GeAsSe, substitutional Ga on the Ge site (Ga_Ge) (site 1 of 2) in a sheet, 25% Ga-doped
functional: DFT (r2SCAN)
net spin moment of the cell: 1 μB
largest spin moment on one atom: 0.109 μB

zinc-blende CuCl (space group F-43m), (110) surface, 13.1 Å film
functional: DFT-PBE
remark: doubtful: it includes the strain energy of another functional's geometry
surface energy: -0.15 J/m²